CuAu-ordered InGaP2 (space group P-4m2), neutral Ga vacancy, 32-atom cell, from the pure elements | PBE+D3 (remark: doubtful: it includes the strain energy of another functional's geometry) | E_form 4.46 eV
VRe2TaO8 (space group Cmmm), neutral Re vacancy, 24-atom cell | PBE | avg. 1NN radial relaxation around the defect (+ outward, − inward) 0.154 angstrom | largest displacement of a host atom 0.274 angstrom